Computed values

formula  space group  system  theory  remark  result
tetragonal SnMnMg  P4/nmm, No. 129  -  r²SCAN  -  modulus of elasticity in shear 30 GPa; Young's modulus 76 GPa
trigonal Mo3VMgN6 (11-23) surface  P-31m, No. 162  -  r²SCAN  -  work function Φ 4.74 eV
monoclinic GaRh4NiFe6  P2/m, No. 10  -  r²SCAN  -  density ρ 9.39 g/cm^3; energy above the convex hull of competing phases 47 meV atom⁻¹; crystal binding energy relative to isolated atoms 5.02 eV/atom; N(E_F) 0.73 per eV per atom
hexagonal AlZn3As3  P63mc, No. 186  -  r2SCAN+rVV10  -  formation energy from the elements -0.28 eV/atom
LiCo4Mn5Al5P5N20  I-4  -  r²SCAN  -  modulus of elasticity in shear 98 GPa; Young's modulus 249 GPa
orthorhombic Rh2Co3Fe3  Amm2, No. 38  -  r²SCAN  -  magnetization M 2.09 μ_B/atom
monoclinic Al2BiSe5  P21/c, No. 14  -  r2SCAN+rVV10  -  atomic volume 28.4 A^3/atom
orthorhombic MnCaBa2Se4  Pnma, No. 62  -  r²SCAN  -  magnetization M 0.00 μ_B/atom
BaRh2Ge2As4  P-1  -  the learned potential PET-MAD, at its own relaxed structure and not DFT's  -  equilibrium volume predicted by a machine-learned interatomic potential 21.31 A^3/atom; formation energy from a machine learning potential at its own optimized geometries -0.467 eV/atom; ΔE_MLIP vs. competing phases (all phases MLIP-relaxed) 193 meV atom⁻¹
orthorhombic GaTh2P  Cmcm, No. 63  -  r²SCAN  -  compression modulus 96 GPa
tetragonal Mn4SiO10  P-421m, No. 113  -  a study of an altermagnet's splitting in HSE06 (with r2SCAN's k-mesh correction)  from a coarse k-mesh  mean altermagnetic spin-splitting energy calculated with the HSE06 hybrid functional 0.027 eV
tetragonal AlPtSc  I4mm, No. 107  -  r²SCAN  -  magnetization M 0.00 μ_B/atom
FeCo2B  Pnma  (210) surface  r²SCAN  -  work function Φ 4.36 eV
tetragonal Co2Th (1 1 0) surface  I41/amd, No. 141  -  r²SCAN  -  work function Φ 3.51 eV
triclinic ZrGdO4  P-1, No. 2  -  r²SCAN  -  density ρ 6.29 g/cm^3; energy above the convex hull of competing phases 71 meV atom⁻¹; crystal binding energy relative to isolated atoms 6.89 eV/atom
monoclinic TiAl2Te5  C2/m, No. 12  -  r2SCAN+rVV10  -  atomic volume 30.4 A^3/atom